{"compound": "interstitial H defect in the near-interface region of an amorphous Al2O3/bixbyite In2O3(001) stack", "system": "4.9 Å into the amorphous Al2O3 from interface 2, bonded to 1 O at charge +1, bonded to 2 Al at charge -1", "method": "HISS", "remark": "one site in one model; shallow levels aren't counted", "charge state q of lowest formation energy for E_F from VBM to CBM of bixbyite In2O3 [e]": 1}